Simulation summary

1. In5GaTeSe5, 2D sheet: DFT (PBEsol) calculated largest gap near EF 1.318 eV, calculated energy separation between the highest filled and lowest empty states 1.318 eV